Computed values

| formula | symmetry | case | method | volume [Å³ per atom] |
|---|---|---|---|---|
| PtNi4 | R-3m | - | EAM (force field) | 11.6 |
| K3RbO2 | Pn-3m | at 4 GPa | PET-OMat-S (machine-learned potential) | 21.2 |